First-principles data

1. gaseous NbMe3⁻, anion of: trimethylniobium: ωB97M-V//ωB97X-D3(BJ) ground-state spin multiplicity 4
2. ScAl$_{2}$ (Fd-3m, No. 227), interstitial O (O$_\text{i}$): r2SCAN (remark: not checked against measurements) formation energy relative to that of O's most stable site (extreme Al-rich limit, where a native defect costs no energy) 0.00 eV, formation energy relative to that of O's most stable site (extreme Sc-rich limit, where a native defect costs no energy) 0.00 eV, formation energy relative to that of O's most stable site (chemical potentials midway between their two extremes) 0.00 eV
3. a 2-atom Ir cluster on α-cristobalite SiO2(101) with 2.4 OSiMe3 and 2.4 OH per nm², lowest form found, unreacted with the surface: PBEsol (remark: the same calculation in r2SCAN+rVV10 missed its lab check; may include a change of the surface itself; an atom lies within the surface; rests on an intact structure that is metastable against reacting with the surface) binding energy per atom against isolated adatoms (positive if bound) 0.72 eV, energy to detach one atom as an isolated adatom 1.45 eV, energy per atom relative to the bulk metal 5.05 eV, binding energy per atom against free atoms (positive if bound) 3.33 eV
4. Cr_W in free-standing monolayer 2H-WSe$_{2}$: dielectric-dependent range-separated hybrid r2SCAN (remark: a charge is only barely stable; such values missed their lab check) transition level above valence band (+1/0) 0.09 eV, transition level below conduction band (+1/0) 2.49 eV, transition level relative to the vacuum level (+1/0) -5.68 eV
5. CF$_{2}$ on the Ge(100)-(2×1):H surface, one H on every dimer atom, undissociated, 0.78 molecules/nm²: r2SCAN+rVV10 (remark: not checked against measurements; at best metastable, as a reacted form is lower in r2SCAN+rVV10) adsorption energy (negative if bound) -0.35 eV
6. reaction [Ni(SO$_{4}$)(H$_{2}$O)$_{5}$](aq) ⇌ [Ni(SO$_{4}$)(OH)(H$_{2}$O)$_{4}$]⁻(aq) + H⁺(aq), ligand, in any protonation state: sulfate: ωB97M-V/SMD//B3LYP-D4 with no outer waters and a literature proton hydration energy (remark: this method missed its lab check; the method's mean absolute error on like measurements is 4.1 log units) pKa at 25 °C 12.4, standard Gibbs energy of reaction at 25 °C 70.9 kJ/mol
7. gas-phase dissociative ionization e⁻ + 4-ClC6H4NH2 → C6H5ClN (SMILES [NH]c1ccc(Cl)cc1) + H⁺ + 2 e⁻, parent molecule: 4-chloroaniline: CCSD(T)//ωB97X-D3(BJ) thermochemical threshold energy at 0 K 17.47 eV
8. interstitial Ru in a-SiN:H with 20 at.% H, in charge state +2, E$_{F}$ = (E$_{VBM}$ + E$_{CBM}$)/2, averaged over the most favourable site per cell: r2SCAN (remark: not checked against measurements; the glass is a bond-switching model; the glass settled further in some cells) solution energy (against bulk Ru) 4.23 eV, solution energy (against a free Ru atom) -2.04 eV
9. Ta$_{3}$N$_{5}$ (amorphous), one H2O molecule, most favorable site in one cell, center to nearest glass atom 2.05 Å before insertion, shortest contact after insertion 1.62 Å for H–N, no thermal motion: r2SCAN+rVV10 (remark: a learned potential made the glass; bonds of the glass change; for the intact gas, which may also react with the glass) harmonic wavenumber of the guest with the glass held still (highest mode) 2660 cm-1, harmonic wavenumber of the guest with the glass held still (2nd highest mode) 2560 cm-1, harmonic wavenumber of the guest with the glass held still (3rd highest mode) 1540 cm-1, harmonic wavenumber of the guest with the glass held still (4th highest mode) 1000 cm-1, harmonic wavenumber of the guest with the glass held still (5th highest mode) 920 cm-1, harmonic wavenumber of the guest with the glass held still (6th highest mode) 810 cm-1
10. perovskite SrTiO$_{3}$ supercell of 8 formula units with 1 Ti replaced by Al and another 1 by Nb, min-energy config. found, stress = 0, SG Pm, axes a$_{pc}$ ≤ b$_{pc}$ ≤ c$_{pc}$: PBEsol on r2SCAN+rVV10 geometries (remark: not checked against measurements) mean Born effective charge of Nb along a 8.17 e, mean Born effective charge of Nb along b 8.18 e, mean Born effective charge of Nb along c 6.26 e, mean Born effective charge of Al along a 4.08 e, mean Born effective charge of Al along b 4.08 e, mean Born effective charge of Al along c 4.06 e
11. one absorbed water molecule (undissociated or split into a hydroxyl pair) in an amorphous oxide with cation ratio In:Ga:Zn = 3:1:2, at a site beside a void where it rests at charge 0 as two hydroxyls, with O bonded to Zn at 1.90 Å, Zn at 1.96 Å, and O bonded to Zn at 1.93 Å, Zn at 2.04 Å, Zn at 2.13 Å: HSE06 (relaxed in HSE06) (remark: a learned potential made the glass; not checked against measurements, and a related check on crystals missed; one site in one model; includes a lasting rearrangement of the glass) energy as two hydroxyls less that as the whole molecule -1.23 eV
12. thermal ALD of MoSi2 on Si-terminated tetragonal MoSi2(112) from Mo(C6H6)2, then SiH4, then H2, doses: 10 Pa for 2 s then 100 Pa for 10 s then 100 Pa for 10 s, with 5 s purges: a mean-field microkinetic model on r2SCAN+rVV10//rev-vdW-DF2 (worse than guessing on published processes) (remark: this model missed its lab check; the model has no sink for the precursor's carbon, so any that stays limits growth; saturation is unsure, as dense layers rebuild the surface; no growth of MoSi2; that may be false, as this functional puts deposition too far uphill; the lack of growth may be false, as a ligand can't leave in the model) net Mo growth per cycle (100 °C) 0.00 atoms/nm², net Si growth per cycle (100 °C) 0.00 atoms/nm², net Mo growth per cycle (200 °C) 0.00 atoms/nm², net Si growth per cycle (200 °C) 0.00 atoms/nm²